First-principles data

dissociative electron capture by gaseous AuBr2 to give AuBr + Br⁻ by CCSD(T)//ωB97X-D3(BJ) (remark: not checked against measurements; includes a large, rough spin-orbit shift) → thermochemical threshold E_th(0 K) -1.22 eV
electron-induced loss of a singly charged bromine cation from gas-phase RuBr(CO)4 leaving neutral Ru(CO)4 and 2 free electrons by B2GP-PLYP-D3(BJ)//ωB97X-D3(BJ) (remark: not checked against measurements) → thermochemical threshold E_th(0 K) 13.88 eV
gas-phase dissociative electron attachment e⁻ + WO2(OMe)2 → WO2(OMe)⁻ + OCH3 by r2SCAN-D4//ωB97X-D3(BJ) (remark: not checked against measurements) → thermochemical threshold E_th(0 K) 2.70 eV
dissociative electron capture by gaseous CF3CH2CH3 to give CH3CH2CF2 + F⁻, parent molecule: 1,1,1-trifluoropropane by B2GP-PLYP-D3(BJ)//ωB97X-D3(BJ) (remark: not checked against measurements) → thermochemical threshold E_th(0 K) 1.98 eV
gas-phase negative ion formation via e⁻ + AlCl2(OSiH3) → AlCl(OSiH3)⁻ + Cl by r2SCAN-D4//ωB97X-D3(BJ) (remark: not checked against measurements) → thermochemical threshold E_th(0 K) 2.99 eV
the gas-phase dissociative ionization e⁻ + Si(OH)(OEt)2 → Si(OH)(OEt) + OEt⁺ (rearranged) + 2 e⁻ by PBE0-D3(BJ)//ωB97X-D3(BJ) (remark: not checked against measurements) → thermochemical threshold E_th(0 K) 9.17 eV
gas-phase dissociative electron attachment e⁻ + MoF5(SMe) → MoF5⁻ + SMe by ωB97M-V//ωB97X-D3(BJ) (remark: not checked against measurements; far from the other functionals) → thermochemical threshold E_th(0 K) -2.27 eV
gas-phase dissociative electron attachment e⁻ + AlMe(SiH3) → Al(SiH3)⁻ + CH3 by CCSD(T)//ωB97X-D3(BJ) (remark: not checked against measurements) → thermochemical threshold E_th(0 K) 1.31 eV
gas-phase dissociative ionization e⁻ + AlMe3(PMe3) → AlMe2(PMe3) + CH3⁺ + 2 e⁻ by PBE0-D3(BJ)//ωB97X-D3(BJ) (remark: not checked against measurements) → thermochemical threshold E_th(0 K) 13.39 eV
IrS(g) + e⁻ → Ir⁻(g) + S(g) by B2GP-PLYP-D3(BJ)//ωB97X-D3(BJ) (remark: not checked against measurements) → thermochemical threshold E_th(0 K) 2.84 eV
dissociative electron attachment to gas-phase FSO3H producing SO2F⁻ and OH, parent molecule: fluorosulfonic acid by B2GP-PLYP-D3(BJ)//ωB97X-D3(BJ) (remark: not checked against measurements) → thermochemical threshold E_th(0 K) -0.04 eV
gas-phase dissociative ionization e⁻ + GeH2(NCMe) → GeH(NCMe) + H⁺ + 2 e⁻, NCMe: acetonitrile by CCSD(T)//ωB97X-D3(BJ) (remark: not checked against measurements) → thermochemical threshold E_th(0 K) 16.55 eV
gas-phase dissociative ionization e⁻ + SiMe2(OSiMe3)2 → (CH3)3SiOSi(CH3)OSi(CH3)3 + CH3⁺ + 2 e⁻, parent molecule: octamethyltrisiloxane by r2SCAN-D4//ωB97X-D3(BJ) (remark: not checked against measurements) → thermochemical threshold E_th(0 K) 13.89 eV
gas-phase electron-impact dissociative ionization e + SiF3(NH2) → SiF3⁺ + NH2 + 2e by B2GP-PLYP-D3(BJ)//ωB97X-D3(BJ) (remark: not checked against measurements) → thermochemical threshold E_th(0 K) 14.13 eV
the gas-phase dissociative ionization e⁻ + Sn(tBu)(NMe2)2 → Sn(NMe2)2 + tBu⁺ + 2 e⁻ by B2GP-PLYP-D3(BJ)//ωB97X-D3(BJ) (remark: not checked against measurements) → thermochemical threshold E_th(0 K) 7.24 eV
gas-phase dissociative ionization e⁻ + NEtMe → CH3CH2NCH2 + H⁺ + 2 e⁻, parent molecule: ethylmethylaminyl radical by PBE0-D3(BJ)//ωB97X-D3(BJ) (remark: not checked against measurements) → thermochemical threshold E_th(0 K) 15.22 eV
dissociative electron attachment to gas-phase BO(OH) producing BO⁻ and OH by PBE0-D3(BJ)//ωB97X-D3(BJ) (remark: not checked against measurements) → thermochemical threshold E_th(0 K) 3.64 eV
the gas-phase dissociative ionization e⁻ + Si(SiH3)Cl2 → SiCl2 + SiH3⁺ + 2 e⁻ by CCSD(T)//ωB97X-D3(BJ) (remark: not checked against measurements) → thermochemical threshold E_th(0 K) 9.59 eV
gas-phase ion-pair formation e⁻ + SiMe2(OSiMe3)2 → (CH3)2SiOSi(CH3)2OSi(CH3)3⁺ + CH3⁻ + e⁻, parent molecule: octamethyltrisiloxane by PBE0-D3(BJ)//ωB97X-D3(BJ) (remark: not checked against measurements) → thermochemical threshold E_th(0 K) 9.51 eV
gas-phase dissociative ionization e⁻ + Si(OEt) → Si⁺ + OEt + 2 e⁻ by CCSD(T)//ωB97X-D3(BJ) (remark: not checked against measurements; a structure keeps a stray imaginary mode) → thermochemical threshold E_th(0 K) 12.66 eV
the gas-phase dissociative electron attachment e⁻ + PtI3 → PtI2⁻ + I by PBE0-D3(BJ)//ωB97X-D3(BJ) (remark: not checked against measurements; includes a large, rough spin-orbit shift) → thermochemical threshold E_th(0 K) -2.02 eV
electron-induced loss of a singly charged oxygen cation from gas-phase AlOF2 leaving neutral AlF2 and 2 free electrons by B2GP-PLYP-D3(BJ)//ωB97X-D3(BJ) (remark: not checked against measurements) → thermochemical threshold E_th(0 K) 18.14 eV
Ge⁺ + O⁻ ion-pair channel in gas-phase electron–GeO collisions by CCSD(T)//ωB97X-D3(BJ) (remark: not checked against measurements) → thermochemical threshold E_th(0 K) 13.20 eV
gas-phase negative ion formation via e⁻ + SnFBr2 → SnFBr⁻ + Br by r2SCAN-D4//ωB97X-D3(BJ) (remark: not checked against measurements) → thermochemical threshold E_th(0 K) 0.01 eV
the gas-phase dissociative ionization e⁻ + SnO(OH)2 → Sn(OH)2 + O⁺ + 2 e⁻ by PBE0-D3(BJ)//ωB97X-D3(BJ) (remark: not checked against measurements) → thermochemical threshold E_th(0 K) 16.14 eV
gas-phase dissociative electron attachment e⁻ + SiCl3(OiPr) → SiCl2(OiPr)⁻ + Cl by PBE0-D3(BJ)//ωB97X-D3(BJ) (remark: not checked against measurements) → thermochemical threshold E_th(0 K) 2.27 eV
gas-phase dissociative electron attachment e⁻ + GeMe3(OtBu) → GeMe2(OtBu) + CH3⁻ by r2SCAN-D4//ωB97X-D3(BJ) (remark: not checked against measurements) → thermochemical threshold E_th(0 K) 3.20 eV
the gas-phase ion-pair formation e⁻ + Ru(acac)2(CO)2 → Ru(acac)(CO)2⁺ + acac⁻ + e⁻, acac: acetylacetonato by ωB97M-V//ωB97X-D3(BJ) (remark: not checked against measurements) → thermochemical threshold E_th(0 K) 7.97 eV
gas-phase negative ion formation via e⁻ + CF3Br → CF3⁻ + Br by CCSD(T)//ωB97X-D3(BJ) (remark: not checked against measurements) → thermochemical threshold E_th(0 K) 1.19 eV
dissociative electron capture by gaseous SiCl2BrI to give SiClBrI + Cl⁻ by CCSD(T)//ωB97X-D3(BJ) (remark: not checked against measurements) → thermochemical threshold E_th(0 K) 0.95 eV
gas-phase dissociative electron attachment e⁻ + WO2Me2 → WO2Me + CH3⁻ by r2SCAN-D4//ωB97X-D3(BJ) (remark: not checked against measurements) → thermochemical threshold E_th(0 K) 3.54 eV
dissociative electron capture by gaseous SnClI3 to give SnI3 + Cl⁻ by ωB97M-V//ωB97X-D3(BJ) (remark: not checked against measurements) → thermochemical threshold E_th(0 K) -0.17 eV